DFT results

DFT (PBEsol) run on Y3ScO in Pm-3m, Sc_i (q = 0), supercell of 35 atoms finished: average DOS within approximately ±0.4 eV of the Fermi level = 1.053 states/eV per atom
AM05 run on D024 TiPd3, As_Ti (site 2 of 2), x_As = 25% finished: average DOS within approximately ±0.4 eV of the Fermi level = 0.525 states/eV per atom
SOGGA run on Ba5TaN4F2 in Amm2 finished: average DOS within approximately ±0.4 eV of the Fermi level = 0.229 states/eV per atom
DFT (PBEsol) run on ordered Sn0.3Ge0.3Si0.4 in Cm, Ge_i (q = 0), supercell of 30 atoms finished: average DOS within approximately ±0.4 eV of the Fermi level = 0.202 states/eV per atom
MS-B86bl run on SrFe2PAs in I4mm finished: average DOS within approximately ±0.4 eV of the Fermi level = 0.638 states/eV per atom
DFT (PBEsol) run on WPt3 in Pmmn, neutral W vacancy, 32-atom cell finished: average DOS within approximately ±0.4 eV of the Fermi level = 0.674 states/eV per atom
MS-B86bl run on Fe3Co2Ni7 in Pm finished: average DOS within approximately ±0.4 eV of the Fermi level = 0.567 states/eV per atom, spin polarisation near the Fermi level = -44.49 %, largest atomic spin magnetic moment = 2.954 Bohr magnetons
DFT (PBEsol) run on Hf3Ge2 in P4/mbm, Ta_Hf (6-fold site), x_Ta = 16.7% finished: average DOS within approximately ±0.4 eV of the Fermi level = 0.577 states/eV per atom